crystal  space group  system  functional  remark  result  lab value
ordered Pt3Al0.5In0.5  P4/mmm, #123  P4/mmm configuration, 67% heteroatomic pairs  DFT-r2SCAN  -  density 17.63 g/cm³; mean distance to the nearest neighbour 2.755 Å  -
CoPtBr6  C2/m  spins alternating (010) planes  r2SCAN+rVV10  -  density 5.435 g/cm³; mean distance to the nearest neighbour 2.493 Å  -
Ni3 Se4  Fd-3m, #227  ε_biax = +1% in the (001) plane  DFT-r2SCAN  -  density 6.619 g/cm³; mean distance to the nearest neighbour 2.329 Å; shortest distance from Se to its first shell of neighbours 2.302 Å; longest distance from Se to its first shell of neighbours 2.414 Å; strain normal to the (001) plane -0.996 %  unstrained Ni3 Se4 (trüstedtite, Fd-3m): density 6.65 g/cm³
Ba1 In2 O4  R-3m, #166  -  r2SCAN+rVV10  -  density 5.992 g/cm³; mean distance to the nearest neighbour 2.119 Å; lattice constant a 3.843 Å; lattice constant c 28.02 Å; mean distance from the Ba site to its 6 nearest neighbours 2.632 Å  -
RbLiZnTe2  I-4m2  -  DFT-PBEsol  -  density 4.772 g/cm³; mean distance to the nearest neighbour 2.922 Å; lattice constant a 4.382 Å; lattice constant c 14.97 Å; mean distance from the Rb site to its 8 nearest neighbours 3.769 Å  -
Ir1 Mn2 O4  Imma, #74  Imma configuration, 46% heteroatomic pairs  DFT-r2SCAN  not the ground state  density 7.763 g/cm³; mean distance to the nearest neighbour 2.042 Å; lattice constant a 5.798 Å; lattice constant b 6.403 Å; lattice constant c 8.437 Å  -
Pt2 Sn3  R-3c, #167  -  DFT-r2SCAN  -  density 10.78 g/cm³; mean distance to the nearest neighbour 2.651 Å; lattice constant a 6.844 Å; lattice constant c 17.00 Å; shortest distance from Pt to another atom 2.651 Å  -
Ba3 Ge1 Hf1 O7  I4mm, #107  -  DFT-r2SCAN  -  density 7.255 g/cm³; mean distance to the nearest neighbour 2.173 Å; lattice constant a 4.096 Å; lattice constant c 21.15 Å; mean distance from the Ba site to its first shell of neighbours 2.848 Å  -
O7 Sc2 Sn2  C2/m, #12  -  DFT-r2SCAN  -  density 4.579 g/cm³; mean distance to the nearest neighbour 1.972 Å; lattice constant a 6.555 Å; lattice constant b 9.212 Å; lattice constant c 5.383 Å; β of the conventional cell 101.4 °  -
Ag1 Sn1  Pm-3m, #221  -  DFT-r2SCAN  -  density 8.512 g/cm³; mean distance to the nearest neighbour 3.062 Å; lattice constant a 3.536 Å; mean distance from the Sn site to its 8 nearest neighbours 3.062 Å  -
Ba4 F1 Sb1 Te2  I4/mmm, #139  -  DFT-r2SCAN  -  density 4.798 g/cm³; mean distance to the nearest neighbour 3.386 Å; lattice constant a 6.922 Å; lattice constant c 13.66 Å; mean distance from the F site to its 6 nearest neighbours 3.415 Å  -
Re1 S1 Se5 Ti2  Cm, #8  -  r2SCAN+D3(BJ)  -  density 6.366 g/cm³; mean distance to the nearest neighbour 2.456 Å; lattice constant a 5.807 Å; lattice constant b 10.10 Å; lattice constant c 6.575 Å; β of the conventional cell 106.5 °  -